Simulation summary

Crystal  System  Theory  Bader charge of the reacting Ti atom at the transition state [e]  Bader charge of the reacting N atom at the transition state [e]  Bader charge of the reacting C atom at the transition state [e]  Bader charge of the reacting H atom at the transition state [e]
clean TiN(100)  reaction AlMe3 → C3H8Al* + H* (by C-H scission, with the H going to the surface's N; AlMe3 = trimethylaluminium), 1.16 nm² cell  r2SCAN+rVV10  1.87  -1.74  -1.13  0.36